Formula; System; Functional; Remark; Result
amorphous In2O3; O atom (neighbours In at 2.20 Å (which has 6 O), In at 2.21 Å (6 O), In at 2.23 Å (6 O), In at 2.31 Å (6 O)), defect-free, quenched sample 6, 1 eV broadening, energy scale calibrated to ZnO's measured peak; r2SCAN with half a core hole; "not checked against measurements; a learned potential made the glass"; "X-ray absorption cross-section σ at O K-edge peak 1 of 3 1.27 Mb; σ_abs at O K-edge peak 2 of 3 1.08 Mb; σ_abs at the 3rd of 3 O K-edge peaks 0.42 Mb"
amorphous indium gallium zinc oxide with an atomic ratio of In:Ga:Zn = 2:3:1; O atom (neighbours Ga at 1.91 Å (which has 4 O), In at 2.14 Å (5 O), In at 2.38 Å (6 O), In at 2.39 Å (6 O)), defect-free, quenched sample 5, 1 eV broadening, energy scale calibrated to ZnO's measured peak; r2SCAN with half a core hole; "not checked against measurements; a learned potential made the glass"; "X-ray absorption cross-section σ at O K-edge peak 1 of 3 1.44 Mb; σ_abs at O K-edge peak 2 of 3 0.81 Mb; σ_abs at the 3rd of 3 O K-edge peaks 0.72 Mb"
a-InZnO (In:Zn = 1:3); "O atom (neighbours Zn at 1.99 Å (which has 3 O), Zn at 2.06 Å (4 O), In at 2.12 Å (5 O), In at 2.19 Å (6 O); 2.0 Å from the defect) at an O vacancy (charge 0; the missing O was bonded to 3 In and 1 Zn; nearest metals In at 1.8 Å, In at 2.0 Å, Zn at 2.5 Å, In at 2.7 Å and In at 3.5 Å), 1 eV broadening, energy scale calibrated to ZnO's measured peak"; r2SCAN with half a core hole; "not checked against measurements; a learned potential made the glass; it may ionize in a larger cell"; "X-ray absorption cross-section σ at O K-edge peak 1 of 3 1.39 Mb; σ_abs at O K-edge peak 2 of 3 0.77 Mb; σ_abs at the 3rd of 3 O K-edge peaks 0.64 Mb"
a-GaZnO (Ga:Zn = 1:5); O atom (neighbours Ga at 1.83 Å (which has 4 O), Zn at 1.95 Å (4 O), Zn at 2.04 Å (4 O), Zn at 2.10 Å (5 O)), defect-free, quenched sample 2, 1 eV broadening, energy scale calibrated to ZnO's measured peak; LAK with a full core hole on r2SCAN geometries; "not checked against measurements; a learned potential made the glass"; "X-ray absorption cross-section σ at O K-edge peak 1 of 4 1.07 Mb; σ_abs at O K-edge peak 2 of 4 0.98 Mb; σ_abs at the 3rd of 4 O K-edge peaks 0.57 Mb; maximum cross-section of the 4th of 4 peaks in the O K-edge absorption spectrum 0.43 Mb"
amorphous indium gallium zinc oxide with an atomic ratio of In:Ga:Zn = 1:3:6; "O atom (of a hydroxyl; neighbours Zn at 1.99 Å (which has 4 O), Zn at 2.01 Å (4 O), Zn at 2.04 Å (4 O); H at 0.971 Å; 0.97 Å from the defect) at interstitial H (charge +1; as a hydroxyl; nearest metals Zn at 2.5 Å, Zn at 2.5 Å, Zn at 2.6 Å, Ga at 3.1 Å and In at 3.6 Å), 1 eV broadening, energy scale calibrated to ZnO's measured peak"; r2SCAN with a full core hole; "not checked against measurements; a learned potential made the glass; includes a lasting rearrangement of the glass"; "X-ray absorption cross-section σ at O K-edge peak 1 of 3 1.27 Mb; σ_abs at O K-edge peak 2 of 3 1.27 Mb; σ_abs at the 3rd of 3 O K-edge peaks 0.45 Mb"
amorphous In-Zn oxide (In:Zn = 2:1); "O atom (neighbours In at 2.00 Å (which has 4 O), In at 2.12 Å (6 O), In at 2.16 Å (6 O); 2.0 Å from the defect) at an O vacancy (charge +2; the missing O was bonded to 3 In and 1 Zn; nearest metals In at 2.0 Å, Zn at 2.4 Å, In at 2.5 Å, In at 2.6 Å and Zn at 3.2 Å), 1 eV broadening, energy scale calibrated to ZnO's measured peak"; r2SCAN with half a core hole; "not checked against measurements; a learned potential made the glass"; "X-ray absorption cross-section σ at O K-edge peak 1 of 4 1.09 Mb; σ_abs at O K-edge peak 2 of 4 0.74 Mb; σ_abs at the 3rd of 4 O K-edge peaks 0.73 Mb; maximum cross-section of the 4th of 4 peaks in the O K-edge absorption spectrum 0.45 Mb"
amorphous indium gallium zinc oxide with an atomic ratio of In:Ga:Zn = 2:1:3; O atom (neighbours Zn at 2.02 Å (which has 5 O), In at 2.10 Å (5 O), In at 2.23 Å (6 O)), defect-free, quenched sample 4, 1 eV broadening, energy scale calibrated to ZnO's measured peak; LAK with a full core hole on r2SCAN geometries; "not checked against measurements; a learned potential made the glass"; "X-ray absorption cross-section σ at O K-edge peak 1 of 3 0.90 Mb; σ_abs at O K-edge peak 2 of 3 0.75 Mb; σ_abs at the 3rd of 3 O K-edge peaks 0.68 Mb"
a-InGaO (In:Ga = 1:2); mean spectrum of 8 random O atoms, defect-free, quenched sample 7, 1 eV broadening, energy scale calibrated to ZnO's measured peak; r2SCAN with half a core hole; "not checked against measurements; a learned potential made the glass"; "X-ray absorption cross-section σ at O K-edge peak 1 of 2 0.94 Mb; σ_abs at O K-edge peak 2 of 2 1.05 Mb"